crystal	symmetry	case	method	remark	result	measured
HfTiN2	P-6m2	-	DFT (LDA)	-	average volume per atom 10.1 Å³/atom	-
monoclinic ordered Sn0.5Ge0.5S2	#10	two-dimensional crystal, number of layers: 1	r²SCAN+D3(BJ)	-	EA 5.58 eV	-
trigonal Ge2S5Sc2	#164	two-dimensional crystal, 2L	DFT-HSE06	-	EA 4.80 eV	-
orthorhombic ordered W0.4Mo0.6(010) slab	#69	6.7 Å thick	DFT-PBEsol	-	average nearest-neighbour interatomic distance 2.655 angstrom; separation of the film's two opposite outermost atomic planes 4.306 angstrom; shortest nearest-neighbor distance 2.644 angstrom	-
orthorhombic CoMnSi(001) slab	#62	10.2 Å thick	DFT-PBE	-	D(E) averaged from about 0.2 eV below to about 0.2 eV above E_F 0.773 states/eV per atom; degree of spin polarisation around E_F -44.44 %; maximum local spin moment 3.657 μ_B	-
rhombohedral S3SbTl3	#160	P substituting for S, site fraction 1/12	r²SCAN+rVV10	doubtful: it includes the strain energy of another functional's geometry	substitution energy 2.28 eV	-
tetragonal Co2HfSi2(100) slab	#139	7.4 Å thick	DFT-PBE	-	electron work function 4.57 eV	-
orthorhombic Cd2S2SeZn	#44	-	DFT-PBEsol	-	ΔE_f -0.65 eV/atom	-
tetragonal yttrium tantalate	#119	-	DFT-HSE06	-	calculated energy band gap 3.93 eV	YTaO4 (phase not stated): optical gap = 5.2 eV (luminescence excitation spectrum)
Th2S3-type titanium(III) oxide(001) slab	-	16.4 Å thick	AM05	doubtful: it includes the strain energy of another functional's geometry	E_surf 2.04 J/m^2	-
tetragonal Fe2GaPrSb(100) slab	#107	6.1 Å thick	DFT (LDA)	doubtful	electron work function 4.01 eV	-
orthorhombic CrSe4Ta	#31	two-dimensional crystal, 2L	rev-vdW-DF2	-	D(E) averaged from about 0.2 eV below to about 0.2 eV above E_F 0.380 states/eV per atom; degree of spin polarisation around E_F 14.47 %; maximum local spin moment 2.592 μ_B	-
triclinic Hf2S6Sn	#2	-	vdW-DF-cx	-	average volume per atom 22.0 Å³/atom	-
orthorhombic ordered Ge0.5Si0.5O2(100) slab	#31	4.1 Å thick	PBE+D3(BJ)	doubtful: it includes the strain energy of another functional's geometry	E_surf 2.48 J/m^2	-
rhombohedral F2I2KY	#160	-	DFT (LDA)	-	calculated E_g (direct) 0.555 eV	-
trigonal Cd2Cl6Mg	#162	-	PBE+D3(BJ)	-	crystal density 3.529 g/cm3; average nearest-neighbour interatomic distance 2.551 angstrom; cell parameter a 6.542 angstrom; c lattice constant 5.863 angstrom; average distance d_avg from Mg to the 6 nearest atoms 2.523 angstrom; average distance d_avg from Cd to the 6 nearest atoms 2.646 angstrom	-
α-quartz silica(0001) slab	#154	9.1 Å thick	r²SCAN0+D4	-	calculated energy band gap 6.61 eV	bulk SiO2 (hexagonal, P3121): band gap = 8.9 eV (direct)
hexagonal GaInSeTe	#187	Sn substituting for Ga, -0.5% biaxial strain in the (0001) plane (indexed on the ordered cell), 1 in 8	PBE+D3(BJ)	-	substitution energy 0.98 eV	-
trigonal AlBN2(11-20) slab	#156	4.3 Å thick	PBE+D4	-	EA 3.05 eV	-
monoclinic ordered Sb2Se0.5Te2.5	#10	two-dimensional crystal, 2L	PBE+D3(BJ)	doubtful	cleaving energy 0.44 J/m^2	-
MgO	F-43m	(110) surface, 9.6 Å film	HSE06@PBE	-	calculated energy band gap 4.61 eV	bulk MgO (NaCl type, Fm-3m): band gap = 8.0 eV
trigonal CoFe3NiPt	#156	neutral Co antisite on the Fe site (next to 3 Co, 6 Fe, 3 Ni and 2 Pt), periodic cell with 36 atoms	DFT (LDA)	-	average outward breathing displacement of the defect's nearest neighbours -0.002 angstrom; maximum host-atom displacement 0.015 angstrom	-
monoclinic CoLi2O4Ti	#12	-	CHGNet 0.3.0 (machine-learned potential)	-	average volume per atom 9.4 Å³/atom	-
millerite (nickel(II) sulfide)	#160	neutral Ni antisite on the S site, periodic cell with 30 atoms	DFT-r2SCAN	-	D(E) averaged from about 0.4 eV below to about 0.4 eV above E_F 0.542 states/eV per atom	-